Crystal; Space group; Functional; Remark; Excess enthalpy over a mechanical mixture of Pbam Cs₂HgS₂ and Pbam Cs₂HgTe₂ [meV per atom]
Cs4Hg2Te3S; Pm; PBE+D3(BJ); doubtful: it includes the strain energy of another functional's geometry; 8.724